| Crystal | Case | Functional | Remark | Result |
|---|---|---|---|---|
| amorphous InGaZnO4 | Ga atom (bonded to 4 O; 3.33 Å from the defect) at an O vacancy holding two H (charge 0; as two H on metals; the missing O was bonded to 1 Ga and 3 Zn; nearest metals Zn at 1.7 Å, Zn at 1.9 Å, Zn at 2.5 Å, Ga at 3.1 Å and In at 3.4 Å) | DFT-r2SCAN | not checked against measurements; a learned potential made the glass; with the core hole its sign may differ | initial-state Ga 1s binding-energy shift (relative to its element's mean in the defect-free film) -0.25 eV; initial-state Ga 1s binding-energy shift (relative to the same atom without the defect) -0.16 eV |
| amorphous In-Ga-Zn oxide (In:Ga:Zn = 1:3:2) | Ga atom (neighbours O at 1.80, 1.82, 1.83 and 1.84 Å; nearest metal Ga at 3.04 Å), defect-free, quenched sample 1 | DFT-r2SCAN | not checked against measurements; a learned potential made the glass | initial-state Ga 1s binding-energy shift (relative to its element's mean in the defect-free film) -0.21 eV |
| a-Ga$_{2}$O$_{3}$ | Ga atom (bonded to 4 O; 2.58 Å from the defect) at an O vacancy holding one H (charge +1; as H on metal; the missing O was bonded to 3 Ga; nearest metals Ga at 1.7 Å, Ga at 2.5 Å, Ga at 2.6 Å, Ga at 3.6 Å and Ga at 3.6 Å) | DFT-r2SCAN | not checked against measurements; a learned potential made the glass; includes a lasting rearrangement of the glass; without the cell's charged background, about 0.2 eV higher per unit of positive charge; with the core hole its sign may differ | initial-state Ga 1s binding-energy shift (relative to its element's mean in the defect-free film) 0.26 eV; initial-state Ga 1s binding-energy shift (relative to the same atom without the defect) 0.01 eV |